* bcc-Mo Σ17(530)[001] STGB (solute: Mn), substituting for Mo, 1.15 solute atoms per nm²: r2SCAN meta-GGA min. Mn-Mo interatomic distance, d_min 2.45 Å, net atomic charge of the Mn solute from Bader analysis 0.03 e, segregation-induced normal expansion of the grain boundary, relative to the undecorated boundary -0.03 Å